{"formula": "ordered Ta1.5Nb0.5C", "sg": "Cm, No. 8", "xc": "PBEsol", "mean density of states in a window of roughly ±0.4 eV centred on E_F [states/eV per atom]": 0.331, "energy relative to the P2/m ordering [meV per atom]": -0.107}
{"formula": "Ba3RuTi2O9", "sg": "P4/mmm, No. 123", "xc": "revPBE", "remark": "doubtful", "mean density of states in a window of roughly ±0.4 eV centred on E_F [states/eV per atom]": 0.239, "largest single-site spin moment (m_max) [Bohr magnetons]": 0.455}
{"formula": "Ba2LaLi3O7", "sg": "Pmmm, No. 47", "xc": "PBEsol", "remark": "doubtful", "mean density of states in a window of roughly ±0.4 eV centred on E_F [states/eV per atom]": 0.905}
{"formula": "MgIr6Ga6", "sg": "P6/mmm, No. 191", "case": "at 8 GPa", "xc": "PBE", "mean density of states in a window of roughly ±0.4 eV centred on E_F [states/eV per atom]": 0.599}